TiMoN2 (P-6m2), (11-20) surface, 4.3 Å film by DFT (LDA) => surface energy γ 2.8 J/m²
(001) fcc Co surface, 8.7 Å film by revPBE (remark: doubtful: it includes the strain energy of another functional's geometry) => surface energy γ 2.3 J/m² [measured: Co (Fm-3m): mean surface energy = 2.282 J/m² (high temperature, near melting point)]
(0001) Fe₃Sn surface (P6₃/mmc), 8.5 Å film by SevenNet-0 (machine-learned potential) => surface energy γ 1.3 J/m²
(112̄0) ordered In₀.₅Ga₀.₅N surface (R3m), 6.8 Å film by PW91 (remark: doubtful: it includes the strain energy of another functional's geometry) => surface energy γ 1.3 J/m²
Si2CGe (P3m1), (11-20) surface, 6.9 Å film by DFT (LDA) (remark: doubtful: it includes the strain energy of another functional's geometry) => surface energy γ 0.6 J/m²
cubic Ag2O (Pn-3m), (111) surface, 8.2 Å film by DFT (LDA) (remark: doubtful: it includes the strain energy of another functional's geometry) => surface energy γ 0.8 J/m²
fluorite-type CoSi2 (Fm-3m), (111) surface, 12.2 Å film by DFT-PBE (remark: doubtful: it includes the strain energy of another functional's geometry) => surface energy γ 1.5 J/m²
(112̄0) ordered Mg₀.₅Hg₀.₅Se surface (R3m), 10.7 Å film by DFT-r2SCAN => surface energy γ 0.4 J/m²
(110) ScPdZnAl surface (F4̄3m), 4.5 Å film by DFT-PBE => surface energy γ 1.2 J/m²
bridgmanite (MgSiO3) (Pnma), (001) surface, 7.1 Å film by DFT-PBEsol (remark: doubtful: it includes the strain energy of another functional's geometry) => surface energy γ 1.7 J/m²
(010) ZrTa₂C₃ surface (Pmmn), 9.1 Å film by MACE-MPA-0 (machine-learned potential) => surface energy γ 1.9 J/m²
(110) Mg₂SnZnO₄ surface (I4mm), 10.9 Å film by DFT-PBEsol => surface energy γ 0.3 J/m²
(0001) corundum-type In₂O₃ surface (R3̄c), 7.4 Å film by r²SCAN+rVV10 (remark: doubtful: it includes the strain energy of another functional's geometry) => surface energy γ 1.4 J/m²
WTiO4 (Pmma), (100) surface, 5.9 Å film by DFT-r2SCAN => surface energy γ 1.1 J/m²
(110) Ti₃Mo₄ surface (C2/m), 12.7 Å film by optB88-vdW (remark: doubtful: it includes the strain energy of another functional's geometry) => surface energy γ 2.7 J/m²
(101̄0) Ag₂F surface (P3̄m1), 12.5 Å film by SevenNet-l3i5 (machine-learned potential) => surface energy γ 0.6 J/m²